{"formula": "CF3COOH* on diamond(100)-2×1 with singly H-terminated dimer atoms", "case": "not dissociated, surface concentration 0.99E14 cm-2", "xc": "rev-vdW-DF2//r²SCAN+rVV10", "remark": "not checked against measurements", "adsorption energy (negative if bound) [eV]": -0.26}
{"formula": "CH4* on Si-terminated t-WSi2(112)", "xc": "r²SCAN+rVV10//rev-vdW-DF2", "remark": "the same calculation in rev-vdW-DF2 missed its lab check", "adsorption energy E_ads (negative = bound) [eV]": -0.15}
{"formula": "hydrogen adatom on a clean niobium (110) surface", "case": "coverage of 0.81 × 10¹⁴ cm⁻²", "xc": "rev-vdW-DF2", "remark": "the same calculation in r2SCAN+rVV10 missed its lab check", "adsorption energy (negative if bound) [eV]": -3.32, "energy of adsorption from half an isolated H2 molecule [eV]": -0.89}
{"formula": "MoO2Cl2 on Ru(0001)-(1×1)-H with H in fcc hollow sites", "case": "not dissociated, surface concentration 0.99E14 cm-2", "xc": "r²SCAN+rVV10", "remark": "not checked against measurements", "adsorption energy (negative if bound) [eV]": -0.48}
{"formula": "2-dimethylaminoethanol adsorbed on α-cristobalite SiO2(101) with 4.9 single silanols per nm²", "case": "not dissociated, surface concentration 0.61E14 cm-2", "xc": "ωB97M-V//r²SCAN+rVV10", "remark": "the same calculation in r2SCAN+rVV10 missed its lab check", "adsorption energy (negative if bound) [eV]": -1.10}
{"formula": "N2H4(ads) on β-Mo2N(001) (Mo/N-term.)", "xc": "rev-vdW-DF2", "remark": "this method missed its lab check", "adsorption energy E_ads (negative = bound) [eV]": -1.81, "ΔE_f [NH3(g)/H2(g) reference] [eV]": 0.08}
{"formula": "EtOH adsorbed on Si(111), with one Cl on each top Si atom", "case": "not dissociated, surface concentration 0.87E14 cm-2", "xc": "r²SCAN+rVV10", "remark": "not checked against measurements", "adsorption energy (negative if bound) [eV]": -0.24}
{"formula": "single Cl atom bound to the Si-terminated tetragonal MoSi2(112) slab already carrying 19.4 Mo adatoms per nm²", "case": "supercell area of 1.24 nm²", "xc": "r²SCAN+rVV10//rev-vdW-DF2", "remark": "the same calculation in rev-vdW-DF2 missed its lab check on clean surfaces; the surface itself rearranges; the layer rearranges into a lower form than its reference", "adsorption energy E_ads (negative = bound) [eV]": -5.14, "adsorption energy penalty vs. the clean surface (positive = weaker binding) [eV]": -1.27}
{"formula": "AlMe2(OiPr) adsorbed on bare Co(0001)", "case": "not dissociated, surface concentration 0.68E14 cm-2", "xc": "r²SCAN+rVV10", "remark": "this method missed its lab check; counts from the monomer, though the vapour can be largely dimers; at best metastable, as a reacted form is lower in r2SCAN+rVV10", "adsorption energy (negative if bound) [eV]": -1.86}
{"formula": "BCl3 adsorbed on 4H-SiC(0001), with one H on each top Si atom", "case": "coverage 1.02 per nm², intact", "xc": "r²SCAN+rVV10", "remark": "not checked against measurements", "adsorption energy (negative if bound) [eV]": -0.27}
{"formula": "adsorbed Al(C2H5)3 on NiAl(110) (mixed Al/Ni termination, CH2CHCH2 precoverage 2.1 nm⁻²)", "case": "supercell area of 0.94 nm²", "xc": "optB88-vdW//rev-vdW-DF2", "remark": "the same calculation in rev-vdW-DF2 missed its lab check on clean surfaces", "adsorption energy E_ads (negative = bound) [eV]": -1.25, "adsorption energy penalty vs. the clean surface (positive = weaker binding) [eV]": 0.00}
{"formula": "GaEt3 adsorbed on fluorinated monoclinic HfO2(001), with 7.6 bridging F per nm²", "case": "not dissociated, surface concentration 0.95E14 cm-2", "xc": "HSE06-D3//r²SCAN+rVV10", "remark": "not checked against measurements; one of several forms of this termination; the surface is metastable, as it has a lower form", "adsorption energy (negative if bound) [eV]": -1.49}
{"formula": "Ta(NtBu)(NMe2)3 adsorbed on hydroxylated α-Al2O3(0001), with 15.3 bridging OH per nm²", "case": "coverage 0.73 per nm², intact", "xc": "RPBE-D3//r²SCAN+rVV10", "remark": "not checked against measurements", "adsorption energy (negative if bound) [eV]": -1.18}
{"formula": "SiHMe3 adsorbed on β-Si3N4(0001) with 6.0 F and 6.0 NH per nm²", "case": "coverage 0.67 per nm², intact", "xc": "r²SCAN+rVV10", "remark": "not checked against measurements", "adsorption energy (negative if bound) [eV]": -0.56}
{"formula": "SiCl4 on AlN(0001) carrying F at a 3:4 ratio to the top Al atoms", "case": "not dissociated, surface concentration 1.00E14 cm-2", "xc": "r²SCAN+rVV10", "remark": "not checked against measurements; the slab has an unscreened polarization field; at best metastable, as a reacted form is lower in r2SCAN+rVV10; a bond of the surface opens", "adsorption energy (negative if bound) [eV]": -1.48}
{"formula": "Sn(NMe2)4 adsorbed on fluorinated wurtzite ZnO(10-10), with 11.9 F per nm²", "case": "not dissociated, surface concentration 0.75E14 cm-2", "xc": "r²SCAN+rVV10", "remark": "not checked against measurements; the surface is metastable, as it has a lower form; a bond of the surface opens", "adsorption energy (negative if bound) [eV]": -2.72}
{"formula": "H2S bound to hydroxylated monoclinic ZrO2(-111), areal density of bridging OH 4.5/nm²", "case": "not dissociated, surface concentration 0.75E14 cm-2", "xc": "RPA+rSE@PBEsol//r²SCAN+rVV10", "remark": "not checked against measurements; at best metastable, as a reacted form is lower in r2SCAN+rVV10", "adsorption energy (negative if bound) [eV]": -0.72}
{"formula": "HMe-amd adsorbed on Si-terminated NiSi2(111)", "case": "HMe-amd: N,N'-dimethylacetamidine", "xc": "rev-vdW-DF2", "remark": "this method missed its lab check", "adsorption energy E_ads (negative = bound) [eV]": -1.44, "ΔE_f (vs. CH4(g), NH3(g), H2(g)) [eV]": 3.10}
{"formula": "HCl/O-terminated TiN(111), O filling the next N layer, one in three O bearing H", "case": "not dissociated, surface concentration 1.08E14 cm-2", "xc": "vdW-DF2", "remark": "not checked against measurements; an idealized termination", "adsorption energy (negative if bound) [eV]": -0.44}
{"formula": "CH3CH(CH3)OH* on F-precovered Ir(111), 11.6 F nm⁻²", "case": "supercell area of 1.03 nm²", "xc": "r²SCAN+rVV10//rev-vdW-DF2", "remark": "the same calculation in rev-vdW-DF2 missed its lab check on clean surfaces", "adsorption energy E_ads (negative = bound) [eV]": -2.72, "adsorption energy penalty vs. the clean surface (positive = weaker binding) [eV]": -1.63}
{"formula": "Hacac on Mo(110)", "case": "Hacac: acetylacetone (enol)", "xc": "rev-vdW-DF2", "remark": "this method missed its lab check", "adsorption energy E_ads (negative = bound) [eV]": -2.56, "ΔE_f (vs. CH4(g), H2O(g), H2(g)) [eV]": 2.74}
{"formula": "HfCp(NMe2)3 adsorbed on Si0.5Ge0.5(100)-(2×1), with one Cl on each dimer atom", "case": "not dissociated, surface concentration 0.82E14 cm-2", "xc": "RPBE-D3//r²SCAN+rVV10", "remark": "not checked against measurements; the gap nearly closes, so it's sensitive to the cell and method; one random arrangement of the alloy", "adsorption energy (negative if bound) [eV]": -0.57}
{"formula": "AlMe3 adsorbed on amorphous Ta2O5 with 4.7 OH per nm²", "case": "not dissociated, surface concentration 0.79E14 cm-2", "xc": "ωB97M-V//r²SCAN+rVV10", "remark": "not checked against measurements; one small patch, and a learned potential made the glass; counts from the monomer, though the vapour can be largely dimers; the surface is metastable, as it has a lower form", "adsorption energy (negative if bound) [eV]": -1.74}
{"formula": "SiI3N(CH3)2 adsorbed on Si-terminated NbSi2(10-12)", "xc": "rev-vdW-DF2", "remark": "this method missed its lab check", "adsorption energy E_ads (negative = bound) [eV]": -1.09, "ΔE_f (references: CH4(g), NH3(g), SiH4(g), HI(g), H2(g)) [eV]": -1.75}